First-principles data

Task: estimate the PBE0@PBE result for the (100) facet of tetragonal HfO2 (7.1 Å thick film).
Answer: theoretical E_g 6.2 eV
In experiments on bulk HfO2 (monoclinic, P21/c), the band gap is 5.8 eV.